Q: What does derived from the study of a defect (r2SCAN, against HSE06's band edges), and from the study of self-trapping (r2SCAN, with the carrier's self-interaction removed) give for monoclinic CaGa<sub>2</sub>O<sub>4</sub>?
A: The energy change on substituting a proton for a hole is -1.02 eV.

Task: estimate the derived from the study of a defect (r2SCAN, against HSE06's band edges), and from the study of self-trapping (r2SCAN, with the carrier's self-interaction removed) result for Ca<sub>2</sub>Sc<sub>2</sub>O<sub>5</sub> (space group Pnma).
Answer: energy change on substituting a proton for a hole -1.04 eV